Calculated properties

Q: What does r2SCAN meta-GGA give for diffusion of silicon atoms through the body-centred cubic tungsten lattice (remark: this method missed its lab check)?
A: The Si–V pair migration energy (W sites) is 2.02 eV.